Computed values

At the HSEsol level, a (100) slab of MnCo3 (#139) (film thickness 8.6 Å) shows a computed band gap of 0.00 eV.